Simulation summary

Formula & System & Method & Remark & Electronic dielectric constant along a & b-axis optical permittivity & ε$_∞$ along c \\
\hline
perovskite-phase PbTiO$_3$ & (001) film at +2% biaxial strain, space group Amm2, pseudocubic axes a ≤ b & PBEsol on r2SCAN+rVV10 geometries & this method missed its lab check & 7.07 & 7.07 & 7.49 \\